With r²SCAN+rVV10 on rev-vdW-DF2 geometries, we obtain for an ordered monolayer of C6H6O (R-OH → RO* + H*, R = phenyl, H* on a surface anion) on bare (100)-oriented MgO surface (areal density 4.55 nm⁻², 2-molecule supercell) (remark: not checked against measurements; protons moved, so the layer isn't quite the equation's product) a grafting energy per molecule from the vapour onto the ungrafted surface (favourable when negative) of -1.16 eV. Calculations on an ordered monolayer of the carboxylic acid C13H26O2 (R-COOH → RCOO* + ½ H2, R = dodecyl) on bare Ti(0001) (4.49 molecules per nm², 1 per cell) with optB88-vdW on rev-vdW-DF2 geometries (remark: not checked against measurements; r2SCAN+rVV10's magnetism here may be an artefact; a carboxylate has bent over, and binds through its carbon too; without spin, though the layer may be magnetic) yield a grafting energy per molecule from the vapour onto the ungrafted surface (favourable when negative) of -6.35 eV. With BEEF-vdW on rev-vdW-DF2 geometries, we obtain for an ordered monolayer of the phosphonic acid C10H6F17O3P (R-PO(OH)2 → RPO3H* + ½ H2, R = 1H,1H,2H,2H-perfluorodecyl) on pristine Al(111) (areal density 2.42 nm⁻², 1-molecule supercell) (remark: not checked against measurements; a thicker slab binds a little more weakly) a grafting energy per molecule from the vapour onto the ungrafted surface (favourable when negative) of -2.99 eV. With r²SCAN+rVV10 on rev-vdW-DF2 geometries, we obtain for an ordered monolayer of the thiol C4H10S (R-SH → RS* + ½ H2, R = butyl) on bare (100)-oriented ZrN surface (areal density 3.82 nm⁻², 2-molecule supercell) (remark: not checked against measurements) a grafting energy per molecule from the vapour onto the ungrafted surface (favourable when negative) of -2.36 eV and a bare-substrate work function of 2.29 eV. Calculations on an ordered monolayer of the alkyne C20H38 (R-C≡CH → RCC* + ½ H2, R = octadecyl) on pristine Pt(111) (areal density 5 nm⁻², 1-molecule supercell) with rev-vdW-DF2 (remark: not checked against measurements) yield a grafting energy per molecule from the vapour onto the ungrafted surface (favourable when negative) of -2.68 eV, a reaction energy per unit area relative to the uncoated surface and gas-phase molecules (negative = favorable) of -13.4 eV/nm² and a bare-substrate work function of 5.99 eV. With BEEF-vdW on rev-vdW-DF2 geometries, we obtain for an ordered monolayer of the amine C4H11N (R-NH2 → RNH2*, R = butyl) on pristine Ag(111) (areal density 4.63 nm⁻², 1-molecule supercell) (remark: not checked against measurements) a grafting energy per molecule from the vapour onto the ungrafted surface (favourable when negative) of -0.44 eV and a bare-substrate work function of 4.64 eV. With optB88-vdW on rev-vdW-DF2 geometries, we obtain for an ordered monolayer of the thiol C18H38S (R-SH → RS* + H*, R = octadecyl, H* on a surface anion) on bare RuO2(110) (5.1 molecules per nm², 2 per cell) (remark: not checked against measurements; r2SCAN+rVV10's magnetism here may be an artefact; without spin, though the layer may be magnetic) a grafting energy per molecule from the vapour onto the ungrafted surface (favourable when negative) of -3.84 eV. Calculations on an ordered monolayer of the thiol C6H5F9S (R-SH → RS* + ½ H2, R = 1H,1H,2H,2H-perfluorohexyl) on bare RuAl(110) (2.66 molecules per nm², 1 per cell) with r²SCAN+rVV10 on rev-vdW-DF2 geometries (remark: not checked against measurements; r2SCAN+rVV10's magnetism here may be an artefact) yield a grafting energy per molecule from the vapour onto the ungrafted surface (favourable when negative) of -2.80 eV and a bare-substrate work function of 4.81 eV. With BEEF-vdW on rev-vdW-DF2 geometries, we obtain for an ordered monolayer of the amine C6H7N (R-NH2 → RNH2*, R = phenyl) on bare Ni(111) (3.85 molecules per nm², 2 per cell) (remark: not checked against measurements) a grafting energy per molecule from the vapour onto the ungrafted surface (favourable when negative) of -0.63 eV and a bare-substrate work function of 5.28 eV. With optB88-vdW on rev-vdW-DF2 geometries, we obtain for an ordered monolayer of the sulfonic acid C10H5F17O3S (R-SO3H → RSO3* + H*, R = 1H,1H,2H,2H-perfluorodecyl, H* on a surface anion) on bare wurtzite ZnO(10$\bar{1}$0) (areal density 2.39 nm⁻², 2-molecule supercell) (remark: not checked against measurements) a grafting energy per molecule from the vapour onto the ungrafted surface (favourable when negative) of -3.88 eV. With rev-vdW-DF2, we obtain for an ordered monolayer of the thiol C11H22S (R-SH → RS* + ½ H2, R = undec-10-enyl) on pristine Au(111) (areal density 4.58 nm⁻², 1-molecule supercell) (remark: not checked against measurements; without the metal adatoms that real thiolates bind; without the herringbone reconstruction) a grafting energy per molecule from the vapour onto the ungrafted surface (favourable when negative) of -1.39 eV and a reaction energy per unit area relative to the uncoated surface and gas-phase molecules (negative = favorable) of -6.3 eV/nm². With rev-vdW-DF2, we obtain for an ordered monolayer of the phosphonic acid C18H39O3P (R-PO(OH)2 → RPO3H* + ½ H2, R = octadecyl) on pristine Co(0001) (areal density 3.17 nm⁻², 1-molecule supercell) (remark: not checked against measurements) a grafting energy per molecule from the vapour onto the ungrafted surface (favourable when negative) of -3.11 eV, a reaction energy per unit area relative to the uncoated surface and gas-phase molecules (negative = favorable) of -9.9 eV/nm² and a bare-substrate work function of 5.24 eV. With r²SCAN+rVV10 on rev-vdW-DF2 geometries, we obtain for an ordered monolayer of the amine C8H19N (R-NH2 → RNH2*, R = octyl) on bare Nb(110) (3.72 molecules per nm², 2 per cell) (remark: not checked against measurements) a grafting energy per molecule from the vapour onto the ungrafted surface (favourable when negative) of -1.64 eV and a bare-substrate work function of 4.67 eV. Calculations on an ordered monolayer of the amine C8H19N (R-NH2 → RNH2*, R = octyl) on bare rutile SnO2(110) (3.11 molecules per nm², 2 per cell) with optB88-vdW on rev-vdW-DF2 geometries (remark: not checked against measurements; sensitive to the slab's thickness) yield a grafting energy per molecule from the vapour onto the ungrafted surface (favourable when negative) of -2.68 eV. With BEEF-vdW on rev-vdW-DF2 geometries, we obtain for an ordered monolayer of the alcohol C12H26O (R-OH → RO* + H*, R = dodecyl, H* on a surface anion) on bare tetragonal SrTiO3(001), TiO2-ended (3.3 molecules per nm², 1 per cell) (remark: not checked against measurements) a grafting energy per molecule from the vapour onto the ungrafted surface (favourable when negative) of -2.01 eV. Calculations on an ordered monolayer of the phosphonic acid C18H39O3P (R-PO(OH)2 → RPO3* + H2, R = octadecyl) on pristine Ta(110) (areal density 3.72 nm⁻², 2-molecule supercell) with optB88-vdW on rev-vdW-DF2 geometries (remark: not checked against measurements) yield a grafting energy per molecule from the vapour onto the ungrafted surface (favourable when negative) of -6.26 eV. With r²SCAN+rVV10 on rev-vdW-DF2 geometries, we obtain for an ordered monolayer of the sulfonic acid C12H26O3S (R-SO3H → RSO3* + H*, R = dodecyl, H* on a surface anion) on bare rutile GeO$_2$(110) (areal density 4.2 nm⁻², 3-molecule supercell) (remark: not checked against measurements; sensitive to the slab's thickness; not every molecule is bonded to the surface) a grafting energy per molecule from the vapour onto the ungrafted surface (favourable when negative) of -2.99 eV. With rev-vdW-DF2, we obtain for an ordered monolayer of the alcohol C10H5F17O (R-OH → RO* + H*, R = 1H,1H,2H,2H-perfluorodecyl, H* on a surface anion) on α-Al$_2$O$_3$ (surface orientation (1$\bar{1}$02), no adsorbates) (areal density 2.74 nm⁻², 2-molecule supercell) (remark: not checked against measurements) a grafting energy per molecule from the vapour onto the ungrafted surface (favourable when negative) of -2.38 eV and a reaction energy per unit area relative to the uncoated surface and gas-phase molecules (negative = favorable) of -6.5 eV/nm². Calculations on an ordered monolayer of the sulfonic acid C4H10O3S (R-SO3H → RSO3* + ½ H2, R = butyl) on bare Rh(111) (3.22 molecules per nm², 1 per cell) with BEEF-vdW on rev-vdW-DF2 geometries (remark: not checked against measurements) yield a grafting energy per molecule from the vapour onto the ungrafted surface (favourable when negative) of -0.92 eV and a bare-substrate work function of 5.37 eV. With optB88-vdW on rev-vdW-DF2 geometries, we obtain for an ordered monolayer of the phosphonic acid C12H27O3P (R-PO(OH)2 → RPO3H* + ½ H2, R = dodecyl) on bare WC(0001), ending in W (3.9 molecules per nm², 2 per cell) (remark: not checked against measurements) a grafting energy per molecule from the vapour onto the ungrafted surface (favourable when negative) of -4.14 eV. With optB88-vdW on rev-vdW-DF2 geometries, we obtain for an ordered monolayer of the carboxylic acid C12H25NO2 (R-COOH → RCOO* + ½ H2, R = 11-aminoundecyl) on pristine Cu(100) (areal density 3.94 nm⁻², 1-molecule supercell) (remark: not checked against measurements) a grafting energy per molecule from the vapour onto the ungrafted surface (favourable when negative) of -2.39 eV. Calculations on an ordered monolayer of the carboxylic acid C7HF5O2 (R-COOH → RCOO* + H*, R = pentafluorophenyl, H* on a surface anion) on bare (10$\bar{1}$0)-oriented AlN surface (areal density 4.32 nm⁻², 2-molecule supercell) with r²SCAN+rVV10 on rev-vdW-DF2 geometries (remark: not checked against measurements) yield a grafting energy per molecule from the vapour onto the ungrafted surface (favourable when negative) of -4.77 eV. Calculations on an ordered monolayer of the thiol C6H6S (R-SH → RS* + ½ H2, R = phenyl) on bare NiAl(110) (3.46 molecules per nm², 2 per cell) with optB88-vdW on rev-vdW-DF2 geometries (remark: not checked against measurements) yield a grafting energy per molecule from the vapour onto the ungrafted surface (favourable when negative) of -1.47 eV. With BEEF-vdW on rev-vdW-DF2 geometries, we obtain for an ordered monolayer of the thiol C6H6S (R-SH → RS* + ½ H2, R = phenyl) on Ta-terminated (0001) face of θ-TaN (areal density 3.36 nm⁻², 1-molecule supercell) (remark: not checked against measurements; the uncoated surface has a lower, rebuilt form; a ring has leant over, and binds through its carbons) a grafting energy per molecule from the vapour onto the ungrafted surface (favourable when negative) of -3.04 eV. Calculations on an ordered monolayer of the carboxylic acid C12H24O2 (R-COOH → RCOO* + H*, R = undecyl, H* on a surface anion) on bare rutile TiO2(110) (2.61 molecules per nm², 1 per cell) with BEEF-vdW on rev-vdW-DF2 geometries (remark: not checked against measurements; sensitive to the slab's thickness) yield a grafting energy per molecule from the vapour onto the ungrafted surface (favourable when negative) of -1.92 eV. With rev-vdW-DF2, we obtain for an ordered monolayer of the phosphonic acid C6H2F5O3P (R-PO(OH)2 → RPO3H* + ½ H2, R = pentafluorophenyl) on pristine W(110) (areal density 3.54 nm⁻², 2-molecule supercell) (remark: not checked against measurements) a grafting energy per molecule from the vapour onto the ungrafted surface (favourable when negative) of -2.99 eV, a reaction energy per unit area relative to the uncoated surface and gas-phase molecules (negative = favorable) of -10.6 eV/nm² and a bare-substrate work function of 5.07 eV. Calculations on an ordered monolayer of the phosphonic acid C10H6F17O3P (R-PO(OH)2 → RPO3H* + H*, R = 1H,1H,2H,2H-perfluorodecyl, H* on a surface anion) on unpassivated (010) face of β-Ga$_2$O$_3$ (areal density 1.46 nm⁻², 1-molecule supercell) with optB88-vdW on rev-vdW-DF2 geometries (remark: not checked against measurements; the uncoated surface has a lower, rebuilt form; protons moved, so the layer isn't quite the equation's product) yield a grafting energy per molecule from the vapour onto the ungrafted surface (favourable when negative) of -5.47 eV. Calculations on an ordered monolayer of C6H6O (R-OH → RO* + H*, R = phenyl, H* on a surface anion) on bare (10$\bar{1}$0)-oriented GaN surface (areal density 4.06 nm⁻², 2-molecule supercell) with rev-vdW-DF2 (remark: not checked against measurements) yield a grafting energy per molecule from the vapour onto the ungrafted surface (favourable when negative) of -2.85 eV and a reaction energy per unit area relative to the uncoated surface and gas-phase molecules (negative = favorable) of -11.5 eV/nm². Calculations on an ordered monolayer of the carboxylic acid C7H6O2 (R-COOH → RCOO* + ½ H2, R = phenyl) on pristine Re(0001) (areal density 5.08 nm⁻², 2-molecule supercell) with rev-vdW-DF2 (remark: not checked against measurements) yield a grafting energy per molecule from the vapour onto the ungrafted surface (favourable when negative) of -1.86 eV, a reaction energy per unit area relative to the uncoated surface and gas-phase molecules (negative = favorable) of -9.4 eV/nm² and a bare-substrate work function of 5.28 eV. With BEEF-vdW on rev-vdW-DF2 geometries, we obtain for an ordered monolayer of the thiol C10H5F17S (R-SH → RS* + ½ H2, R = 1H,1H,2H,2H-perfluorodecyl) on bare CoSi2(111), ending in a Si-Co-Si trilayer (areal density 2.34 nm⁻², 2-molecule supercell) (remark: not checked against measurements) a grafting energy per molecule from the vapour onto the ungrafted surface (favourable when negative) of -1.99 eV and a bare-substrate work function of 5.37 eV. Calculations on an ordered monolayer of the silanetriol C4H12O3Si (O-H* + R-Si(OH)3 → O-Si(OH)2R* + H2O, R = butyl) on hydroxylated m-ZrO$_2$ ($\bar{1}$11) facet with 4.5 bridging OH groups per nm² (areal density 4.51 nm⁻², 2-molecule supercell) with rev-vdW-DF2 (remark: not checked against measurements; the silanes aren't cross-linked; includes a rearrangement of the surface) yield a grafting energy per molecule from the vapour onto the ungrafted surface (favourable when negative) of -1.33 eV and a reaction energy per unit area relative to the uncoated surface and gas-phase molecules (negative = favorable) of -6.0 eV/nm². Calculations on an ordered monolayer of the phosphonic acid C18H39O3P (R-PO(OH)2 → RPO3H* + ½ H2, R = octadecyl) on pristine Ru(0001) (areal density 3.17 nm⁻², 1-molecule supercell) with rev-vdW-DF2 (remark: not checked against measurements) yield a grafting energy per molecule from the vapour onto the ungrafted surface (favourable when negative) of -3.38 eV, a reaction energy per unit area relative to the uncoated surface and gas-phase molecules (negative = favorable) of -10.7 eV/nm² and a bare-substrate work function of 5.38 eV.